Q: What does DFT-r2SCAN give for the point defect Pd_Cu in In4CuAg [Cccm, No. 66] (1 out of 6) (remark: doubtful)?
A: The near-Fermi-level density of states (DOS, window half-width ≈ 0.4 eV) is 0.343 states/eV per atom.

Q: What does PBEsol+SOC give for hexagonal magnesium diboride?
A: The near-Fermi-level density of states (DOS, window half-width ≈ 0.4 eV) is 0.228 states/eV per atom.

Task: estimate the DFT-r2SCAN result for the point defect Y_Au in A15 AuV3 (1 out of 8).
Answer: near-Fermi-level density of states (DOS, window half-width ≈ 0.4 eV) 1.295 states/eV per atom

Q: What does HISS give for CuAgK2F6 [I4/mmm, No. 139]?
A: The near-Fermi-level density of states (DOS, window half-width ≈ 0.4 eV) is 0.204 states/eV per atom.

Task: estimate the DFT-HSE06 result for the point defect Br_Te in PdTeI [P42/mmc, No. 131] (1 out of 8) (remark: doubtful: the cells may differ in a second way, such as a distortion that only some of them made, so their differences needn't come from the stated change).
Answer: near-Fermi-level density of states (DOS, window half-width ≈ 0.4 eV) 0.301 states/eV per atom

Task: estimate the r2SCAN+rVV10 result for Cd substituting for Hg in Ag2HgSnSe2Te2 [Fmm2] (1 in 4) (remark: doubtful: the average over energy may be far from the value at the Fermi level itself, and can even change the other way).
Answer: near-Fermi-level density of states (DOS, window half-width ≈ 0.4 eV) 0.119 states/eV per atom

Q: What does DFT-PBEsol give for a neutral Ba interstitial in Ba4SbS2 [P21/m] (28-atom cell)?
A: The near-Fermi-level density of states (DOS, window half-width ≈ 0.4 eV) is 0.600 states/eV per atom.

Task: estimate the DFT-PBEsol result for Al3Mo4SiGe4 [Imm2, No. 44].
Answer: near-Fermi-level density of states (DOS, window half-width ≈ 0.4 eV) 0.522 states/eV per atom and mixing enthalpy with respect to I4mm MoAlGe and I4mm MoSiGe -10.71 meV/atom

Q: What does GAM give for the point defect V_Mg× in RuSc2MgC [P4/mmm, No. 123] (30-atom supercell)?
A: The near-Fermi-level density of states (DOS, window half-width ≈ 0.4 eV) is 0.480 states/eV per atom.

Q: What does r2SCAN+rVV10 give for CoPt4Ni3Si8 [Pm]?
A: The near-Fermi-level density of states (DOS, window half-width ≈ 0.4 eV) is 0.242 states/eV per atom.

Q: What does DFT-PBEsol give for Bi4NiCo3Zr4 [P-43m, No. 215]?
A: The near-Fermi-level density of states (DOS, window half-width ≈ 0.4 eV) is 0.368 states/eV per atom, the modulus of rigidity (Hill average) is 65.90 GPa, the E_VRH is 169.2 GPa, the maximum phonon frequency at Γ (simulation cell) is 222.9 cm⁻¹, the mixing enthalpy with respect to F-43m ZrNiBi and F-43m ZrCoBi is 0.703 meV/atom and the Poisson's ratio νH in the Hill approximation is 0.284.

Q: What does SCAN give for Bi2NiZr3Hf3 [P31m, No. 157]?
A: The near-Fermi-level density of states (DOS, window half-width ≈ 0.4 eV) is 0.711 states/eV per atom.

Task: estimate the DFT-HSE06 result for the point defect La_Ag× (next to 6 Ag, 3 Ba, 4 Ca and 1 La) in Ag4LaCa2Ba [R-3m, No. 166] (32-atom supercell).
Answer: near-Fermi-level density of states (DOS, window half-width ≈ 0.4 eV) 0.604 states/eV per atom

Task: estimate the HSEsol result for the point defect V_C× (site 2 of 5) in Nb2Si3C5 [P3m1, No. 156] (40-atom supercell).
Answer: near-Fermi-level density of states (DOS, window half-width ≈ 0.4 eV) 0.279 states/eV per atom

Task: estimate the DFT-r2SCAN result for the point defect Hf_Ti in SnNbTi2 [P4/mmm, No. 123] (1 out of 16).
Answer: near-Fermi-level density of states (DOS, window half-width ≈ 0.4 eV) 0.833 states/eV per atom

Q: What does DFT-r2SCAN give for ScZr3Mg3 [Cmcm, No. 63]?
A: The near-Fermi-level density of states (DOS, window half-width ≈ 0.4 eV) is 0.677 states/eV per atom and the mixing enthalpy with respect to I4/mmm Mg3Zr4 and I4/mmm Mg3Sc4 is -15.87 meV/atom.

Q: What does DFT-r2SCAN give for Ga6Ni2RuCo3 [I4mm, No. 107]?
A: The near-Fermi-level density of states (DOS, window half-width ≈ 0.4 eV) is 0.373 states/eV per atom, the degree of spin polarisation around EF is 13.72 % and the largest single-site spin moment (m_max) is 0.687 μB.

Task: estimate the DFT-r2SCAN result for Ni substituting for Ir in Fe7Ir [P4/mmm] (1 in 4).
Answer: near-Fermi-level density of states (DOS, window half-width ≈ 0.4 eV) 0.622 states/eV per atom, degree of spin polarisation around EF -44.94 %, net spin magnetic moment per cell 79.12 μB and largest single-site spin moment (m_max) 2.928 μB

Q: What does DFT-r2SCAN give for the point defect Mo_Mn× in MnMoV2 [P4/mmm, No. 123] (32-atom supercell)?
A: The near-Fermi-level density of states (DOS, window half-width ≈ 0.4 eV) is 0.600 states/eV per atom.

Task: estimate the DFT-r2SCAN result for Sb substituting for Si (site 1 of 2) in MoSi7C8 [I-4m2] (1 in 14).
Answer: near-Fermi-level density of states (DOS, window half-width ≈ 0.4 eV) 0.168 states/eV per atom, degree of spin polarisation around EF -3.79 %, net spin magnetic moment per cell 4.101 μB and largest single-site spin moment (m_max) 1.118 μB

Q: What does DFT-PBEsol give for a neutral Au vacancy in Sr2AuBi [P4/mmm] (32-atom cell)?
A: The near-Fermi-level density of states (DOS, window half-width ≈ 0.4 eV) is 0.350 states/eV per atom.

Q: What does DFT-r2SCAN give for a neutral W interstitial in W2N3 [Cm] (30-atom cell) (remark: doubtful: the average over energy may be far from the value at the Fermi level itself, and can even change the other way)?
A: The near-Fermi-level density of states (DOS, window half-width ≈ 0.4 eV) is 0.191 states/eV per atom.

Task: estimate the DFT-r2SCAN result for Ir2Sr3BaO9 [P-3m1, No. 164].
Answer: near-Fermi-level density of states (DOS, window half-width ≈ 0.4 eV) 0.283 states/eV per atom, degree of spin polarisation around EF -87.52 % and largest single-site spin moment (m_max) 1.157 μB

Q: What does r2SCAN+D3(BJ) give for Zn2AuLa8 [P-1, No. 2]?
A: The near-Fermi-level density of states (DOS, window half-width ≈ 0.4 eV) is 1.011 states/eV per atom.